With DFT (PBE), we obtain for GeSb [Fm-3m] (+2% biaxial strain in the (001) plane) (remark: doubtful) an electronic density of states at the Fermi level N(E_F) of 0.554 states/eV per atom.

With DFT (LDA), we obtain for NbSn2S3Se3 [#156] (-4.5% (0001) biaxial strain, out-of-plane dimension fixed) an electronic density of states at the Fermi level N(E_F) of 0.240 states/eV per atom.

Calculations on a free-standing 2D crystal of MnFeBr4 with DFT (r2SCAN) (remark: doubtful: the run may have ended in a false, metastable or unconverged electronic or spin state) yield an electronic density of states at the Fermi level N(E_F) of 0.910 states/eV per atom, a near-E_F spin polarization of -100 % and a maximum site-projected spin moment of 4.460 Bohr magnetons.

Calculations on α-aluminium (ε_biax = -1.2% in the (110) plane) with DFT (LDA) yield an electronic density of states at the Fermi level N(E_F) of 0.407 states/eV per atom and a Fermi-surface average of v_F of 14.40 10⁵ m/s.

With DFT (LDA), we obtain for TaC [F-43m] an electronic density of states at the Fermi level N(E_F) of 0.357 states/eV per atom and a Fermi-surface average of v_F of 7.016 10⁵ m/s.

With DFT (PBEsol), we obtain for AuAg2In [#156] (ε_biax = +2.4% in the (11-20) plane) an electronic density of states at the Fermi level N(E_F) of 0.280 states/eV per atom.

With DFT (r2SCAN), we obtain for TaVSi2 [R-3m] an electronic density of states at the Fermi level N(E_F) of 0.709 states/eV per atom and a Fermi-surface average of v_F of 4.688 10⁵ m/s.

Calculations on PbAlSiH [#156] with DFT (LDA) yield an electronic density of states at the Fermi level N(E_F) of 0.153 states/eV per atom and a Fermi-surface average of v_F of 5.919 10⁵ m/s.

Calculations on Ti2CGe MAX phase [#194] (under uniaxial strain of -0.75% in the [0001] direction) with DFT (PBEsol) (remark: doubtful) yield an electronic density of states at the Fermi level N(E_F) of 0.389 states/eV per atom.

With DFT (PBE), we obtain for TiVSi2 [Cmmm] an electronic density of states at the Fermi level N(E_F) of 0.656 states/eV per atom.

Calculations on CoSb6Te2 [#189] with DFT (r2SCAN) yield an electronic density of states at the Fermi level N(E_F) of 0.579 states/eV per atom.

Calculations on Pd4FePt3 [#139] with PW91 (remark: doubtful) yield an electronic density of states at the Fermi level N(E_F) of 1.281 states/eV per atom and a near-E_F spin polarization of -19.92 %.

Calculations on PbSiGe2 [P3m1] (-0.75% biaxial strain in the (0001) plane) with DFT (LDA) yield an electronic density of states at the Fermi level N(E_F) of 0.237 states/eV per atom.

Calculations on CdIn [Cmmm] with PBEsol+D3 yield an electronic density of states at the Fermi level N(E_F) of 0.429 states/eV per atom.

With revPBE, we obtain for CaInAs [#189] (same cell size and shape as CaAgAs) (remark: doubtful) an electronic density of states at the Fermi level N(E_F) of 0.477 states/eV per atom.

Calculations on Si4Ge3C [#215] (+3% (001) biaxial strain, out-of-plane dimension fixed) with DFT (r2SCAN) yield an electronic density of states at the Fermi level N(E_F) of 0.039 states/eV per atom, an energy difference ΔE with respect to the unstrained lattice of 23.09 meV/atom and a mean in-plane normal stress in the tension-positive convention of 6.391 GPa.

With vdW-DF, we obtain for HfMoSe4 [P-6m2] (at 6 GPa) an electronic density of states at the Fermi level N(E_F) of 0.150 states/eV per atom.

Calculations on SnReS2Se2 [#156] with DFT (LDA) yield an electronic density of states at the Fermi level N(E_F) of 0.512 states/eV per atom.

Calculations on Mg3Al4 [#12] with DFT (LDA) yield an electronic density of states at the Fermi level N(E_F) of 0.387 states/eV per atom.

Calculations on Cr2AsBr [#156] (at 4 GPa) with DFT (LDA) yield an electronic density of states at the Fermi level N(E_F) of 0.712 states/eV per atom, a Fermi-surface average of v_F of 2.407 10⁵ m/s, a near-E_F spin polarization of 26.99 % and a maximum site-projected spin moment of 1.961 Bohr magnetons.

Calculations on δ′-dititanium nitride [#141] with DFT (LDA) yield an electronic density of states at the Fermi level N(E_F) of 0.409 states/eV per atom.

With DFT (PBEsol), we obtain for WReO6 [#123] (at 6 GPa) an electronic density of states at the Fermi level N(E_F) of 0.161 states/eV per atom.

Calculations on AgNa2N [#123] with LAK yield an electronic density of states at the Fermi level N(E_F) of 0.181 states/eV per atom and a Fermi-surface average of v_F of 2.181 10⁵ m/s.

With DFT (LDA), we obtain for NiCu [#221] an electronic density of states at the Fermi level N(E_F) of 1.371 states/eV per atom, a Fermi-surface average of v_F of 1.966 10⁵ m/s, a near-E_F spin polarization of -64.47 %, a maximum site-projected spin moment of 0.177 Bohr magnetons and an E − E(CuPt-type) of 79.60 meV/atom.

With revPBE, we obtain for Au [Im-3m] an electronic density of states at the Fermi level N(E_F) of 0.290 states/eV per atom, a Fermi-surface average of v_F of 14.05 10⁵ m/s, an elastic stiffness coefficient c11 of 143.8 GPa, an elastic stiffness coefficient c12 of 147.3 GPa and an elastic stiffness coefficient c44 of 76.55 GPa.

With DFT (LDA), we obtain for gallium(III) antimonide (GaSb) [#107] (at 1.5 GPa) an electronic density of states at the Fermi level N(E_F) of 0.509 states/eV per atom and a Fermi-surface average of v_F of 8.790 10⁵ m/s.

Calculations on CoNiSi4 [#166] (under uniaxial strain of +1.5% in the [11-20] direction) with DFT (PBEsol) yield an electronic density of states at the Fermi level N(E_F) of 0.199 states/eV per atom.

With DFT (r2SCAN), we obtain for Zr3N [R-3c] (-0.75% biaxial strain in the (0001) plane) an electronic density of states at the Fermi level N(E_F) of 0.769 states/eV per atom, an energy difference ΔE with respect to the unstrained lattice of 1.735 meV/atom and a mean in-plane normal stress in the tension-positive convention of -1.978 GPa.

Calculations on In4Sb3I3 [#10] (ε_biax = -2.25% in the (001) plane) with optB86b-vdW yield an electronic density of states at the Fermi level N(E_F) of 0.323 states/eV per atom.

Calculations on Ta2CrC2 [R-3m] with WC yield an electronic density of states at the Fermi level N(E_F) of 0.563 states/eV per atom, a near-E_F spin polarization of 60.97 % and a maximum site-projected spin moment of 1.367 Bohr magnetons.

Calculations on CdAuP3 [C2/m] (-3% biaxial strain in the (010) plane) with DFT (r2SCAN) yield an electronic density of states at the Fermi level N(E_F) of 0.206 states/eV per atom.

With DFT (PBEsol), we obtain for V2CO [R-3m] an electronic density of states at the Fermi level N(E_F) of 0.519 states/eV per atom and a Fermi-surface average of v_F of 4.207 10⁵ m/s.